Al3O3N glass, reaction Al-N + HCl → Al-Cl + H-N of one molecule with one Al-N bond, for cleavage of one typical Al–N bond of length 1.89 Å, Al center bound to 2 O and 2 N, departing N bound to 4 Al, angles at N of 95°, 105° and 127° to the bond / r²SCAN+rVV10 (remark: this method missed its lab check on reaction energies; a learned potential made the glass; other bonds change too; the search is unsure in glasses with a metal; the molecule falls apart with no barrier) / energy of the product minus that of the free molecule plus the empty glass: 1.87 eV
the reaction SiF2I2* → SiF2I* + I* on Si-terminated Mo5Si3(110) / optB88-vdW//rev-vdW-DF2 (remark: not checked against measurements) / ΔE of reaction with adsorbates at infinite separation: -1.87 eV
CHNH* → CNH* + H* on Al/Cu-terminated θ-CuAl2(101) / r²SCAN+rVV10//rev-vdW-DF2 (remark: not checked against measurements) / ΔE of reaction with adsorbates at infinite separation: 0.58 eV
Hf(CH3O)(CH3)* → Hf(CH3O)* + CH3* on HfSi(210) (Si-term., b < c < a) / r²SCAN+rVV10//rev-vdW-DF2 (remark: this method puts whole depositions too far uphill) / ΔE of reaction with adsorbates at infinite separation: 1.25 eV
H-containing amorphous SiBCN (8 at.% H, simulated as Si28B24N54C8H10), reaction B-C + HBr → B-Br + H-C of one molecule with one B-C bond, site-averaged over 3 representative bonds / r²SCAN on r²SCAN+rVV10 geometries (remark: the same calculation in r2SCAN+rVV10 missed its lab check on reaction energies; the glass is a bond-switching model; this glass's gap and easiest reactions may be those of defects; many such bonds gave no path) / energy of the product minus that of the free molecule plus the empty glass: 0.92 eV
the reaction CH3CH2I* → CH3CHI* + H* on Ru(0001) precovered with 1.9 (MeCp) per nm², 1.59 nm² cell / rev-vdW-DF2 (remark: not checked against measurements; an adsorbed state may be short-lived) / ΔE of reaction with adsorbates at infinite separation: 1.34 eV
dissociation of adsorbed TaF into adsorbed Ta and F on the Si-terminated TaSi2(10-12) surface precovered with 3.9 Cl per nm², cell cross-section 1.53 nm^2 / r²SCAN+rVV10//rev-vdW-DF2 (remark: this method puts whole depositions too far uphill; an adsorbed state may be short-lived) / ΔE of reaction with adsorbates at infinite separation: 1.30 eV
decomposition of surface-bound Ni(PF3)2 to surface-bound Ni(PF3) and PF3 on aluminum-terminated Ni2Al3(10-11) / optB88-vdW//rev-vdW-DF2 (remark: this method puts whole depositions too far uphill; an adsorbate has partly split) / ΔE of reaction with adsorbates at infinite separation: -0.48 eV
amorphous InGaZnO4, reaction In-O + NH3 → In-NH2 + H-O of one molecule with one In-O bond, lowest found in a search over such bonds / rev-vdW-DF2 on r²SCAN+rVV10 geometries (remark: the same calculation in r2SCAN+rVV10 missed its lab check on reaction energies; a learned potential made the glass; the search is unsure in glasses with a metal; the attacked bond doesn't fully break; includes a lasting rearrangement of the glass) / energy of the product minus that of the free molecule plus the empty glass: -0.03 eV
the reaction N(CH3)2* → CH3NCH2* + H* on Al-terminated NiAl(100) / r²SCAN+rVV10//rev-vdW-DF2 (remark: not checked against measurements) / ΔE of reaction with adsorbates at infinite separation: -0.53 eV
mono-Br-terminated Ge(100)-(2×1) (one Br bonded to each dimer atom), etch step (*Ge)2(*GeBr)GeBr + Br(g) → Ge-Br-Ge, with the radical bridging the two atoms whose bond has parted (Br• breaking the Ge-Ge dimer bond), 1.28 nm^2 surface supercell / r²SCAN+rVV10 (remark: not checked against measurements; without the halogen atom's spin-orbit coupling) / ΔE from the separated reactants to the product: -0.91 eV
the reaction MoO2I2* + Al* → MoO2I* + AlI* on Mo(111) / rev-vdW-DF2 (remark: this method puts whole depositions too far uphill; a bond is so stretched that an adsorbate may be little more than its pieces; a pose with a barely broken bond is lower) / ΔE of reaction with adsorbates at infinite separation: 0.55 eV
splitting of an adsorbed N2 molecule into 2 N adatoms on Pt(111) / RPBE//rev-vdW-DF2 (remark: not checked against measurements) / ΔE of reaction with adsorbates at infinite separation: 1.13 eV
reaction Ni(NO)* → Ni* + NO* on Ni/Si-terminated NiSi(010) (axes b < a < c) / r²SCAN+rVV10//rev-vdW-DF2 (remark: this method puts whole depositions too far uphill) / ΔE of reaction with adsorbates at infinite separation: -0.55 eV
clean anatase TiO2(001), etch step Cl2(g) → Cl (on 1 O and 1 Ti) + Cl (on 1 Ti), with the surface's Ti-O parted (Cl2 breaking its Cl-Cl bond), 1.28 nm^2 surface supercell / RPBE//r²SCAN+rVV10 (remark: not checked against measurements; the surface is metastable, as it has a lower form) / ΔE from the separated reactants to the product: -0.32 eV
the reaction CH3OH* → CH2OH* + H* on Ir(111) precovered with 1.9 acac per nm², 1.61 nm² cell, acac: acetylacetonate / RPBE//rev-vdW-DF2 (remark: not checked against measurements) / ΔE of reaction with adsorbates at infinite separation: -0.11 eV